First-principles data

MACE-MPA-0 (machine-learned potential) gives orthorhombic FeTaSc (Fmmm) an energy of formation of -0.07 eV per atom.
PBEsol predicts that trigonal Sn4CuAu3 (P-3m1) has an energy of formation of -0.19 eV per atom.
PET-MAD-S 1.6 (machine-learned potential) gives monoclinic Ga2In2AsPSb2 (Cm) an energy of formation of -0.24 eV per atom.
PBEsol predicts that orthorhombic AlTi (Pmmm) has an energy of formation of -0.20 eV per atom. When AlTi (P4/mmm) is measured, the formation enthalpy is -73 kJ/mol (from fcc Al and alpha-Ti).
MACE-MPA-0 (machine-learned potential) gives rhombohedral NiCo4Si10 (R-3m) an energy of formation of -0.47 eV per atom.
PBE gives VNiSi (F-43m) an energy of formation of -0.33 eV per atom.
SevenNet-0 (machine-learned potential) predicts that NiRu3Si8 (Pm-3m) has an energy of formation of -0.38 eV per atom.
PBE predicts that hexagonal Ti2NBr (P-6m2) has an energy of formation of -0.81 eV per atom.